BEEF-vdW run on Hf2Rh2Au (P4/mbm) (remark: doubtful) finished: electronic density of states near the Fermi level (within about 0.2 eV) = 0.781 states/eV per atom
r²SCAN+rVV10 run on Ni₂YZn₃ (P6/mmm), neutral antisite Zn on the Y sublattice, 36 atoms per supercell finished: electronic density of states near the Fermi level (within about 0.4 eV) = 0.577 states/eV per atom